{"formula": "calcium oxide", "sg": "Fm-3m", "case": "under (110)[1-10] shear, all other stress components relaxed", "xc": "DFT (r2SCAN)", "remark": "past the first instability in r2SCAN", "lowest phonon frequency on a small supercell's q-grid at shear strain γ = 14% (zone-center acoustic modes omitted, negative for an unstable mode) [THz]": -2.80, "lowest phonon frequency on a small supercell's q-grid at shear strain γ = 21% (zone-center acoustic modes omitted, negative for an unstable mode) [THz]": -5.12}
{"formula": "platinum cobalt oxide", "sg": "R-3m", "case": "delafossite structure, in shear on (0001) along [01-10], other stresses relaxed", "xc": "DFT (r2SCAN)", "lowest phonon frequency on a small supercell's q-grid at shear strain γ = 35% (zone-center acoustic modes omitted, negative for an unstable mode) [THz]": 1.72}
{"formula": "disilicon dinitride oxide", "sg": "Cmc2_1", "case": "sinoite-type structure with c < b < a, uniaxial tensile loading along [100], all other stress components relaxed to zero", "xc": "DFT (r2SCAN)", "remark": "past the first instability in r2SCAN", "lowest normal-mode frequency of a small supercell at tensile strain ε = 30% (centre-of-mass translations omitted, negative for an unstable mode) [THz]": -7.16}
{"formula": "Pd2Al3", "sg": "P-3m1", "case": "D5₁₃ lattice, sheared in [-12-10] on (0001) with the cell free to relax all other stresses", "xc": "DFT (r2SCAN)", "remark": "the indices depend on the axes' setting, which may be turned 180° about c from the usual one", "lowest phonon frequency on a small supercell's q-grid at shear strain γ = 17.5% (zone-center acoustic modes omitted, negative for an unstable mode) [THz]": 2.32}